compound & symmetry & case & functional & remark & result & experiment \\
\hline
TiInC & C2/m, no. 12 & - & DFT-r2SCAN & - & density 5.91 g/cm³; energy above competing phases 361 meV/atom; cohesive energy 5.19 eV/atom; states at Fermi level 0.34 per eV per atom & - \\
RuVO5 & Pbcm, no. 57 & - & r2SCAN+rVV10 & - & energy of formation -1.78 eV per atom & - \\
NbSn2 & I4/mcm, no. 140 & - & r2SCAN+rVV10 & - & density 8.23 g/cm³; cohesive energy 4.69 eV/atom; states at Fermi level 0.625 per eV per atom & NbSn2 (Fddd): density = 8.08 g/cm³ \\
Ca4HfSi4O14·5H2O & P1 & - & DFT-HSE06 & - & strongest infrared line in HSE06 3220 cm⁻¹; strength of the strongest infrared line in HSE06 3361 km/mol per formula unit; strength per volume of all the infrared lines in HSE06 88.15 km/mol per Å³; share of the strongest infrared line in the strength of all, in HSE06 10 %; highest vibration at Γ, without the longitudinal shift, in HSE06 3773 cm⁻¹ & - \\
CaSiO3(010) surface & C2/c, no. 15 & - & DFT-r2SCAN & perhaps lowered by a distortion & surface energy 0.88 J/m² & - \\
Cs2AgAu & Fm-3m & (331) surface & DFT-r2SCAN & - & surface energy 0.19 J/m² & - \\
Mn2Ni4Al3 & I4/mmm, no. 139 & - & DFT-r2SCAN & - & volume 12.2 Å³ per atom & - \\
MgFe10V6O24 & C2/m & - & DFT-r2SCAN & - & net moment 0.00 μB per atom & - \\
PbGeTe2 & Fd-3m, no. 227 & - & r2SCAN+rVV10 & - & energy of formation -0.23 eV per atom & - \\
Cu4O & Pmma, no. 51 & - & DFT-r2SCAN & - & volume 11.7 Å³ per atom & - \\
Ir3BSb & P-1 & - & r2SCAN+rVV10 & - & volume 15.5 Å³ per atom & - \\
Cu4HfO4 & Pcca & - & DFT-r2SCAN & - & volume 12.7 Å³ per atom & - \\
CoSnF4 & P2/c, no. 13 & - & r2SCAN+U+rVV10 & - & calculated least direct gap 3.16 eV & - \\
SrLaFeRuO6 & P2_1, no. 4 & - & DFT-r2SCAN & - & shear modulus 74 GPa; Young's modulus 196 GPa & - \\
Sc2TiAl & Fm-3m, no. 225 & - & DFT-r2SCAN & - & energy of formation -0.23 eV per atom & - \\
BeSeO4(301) surface & I-4, no. 82 & - & DFT-r2SCAN & may be polar & surface energy 0.67 J/m² & - \\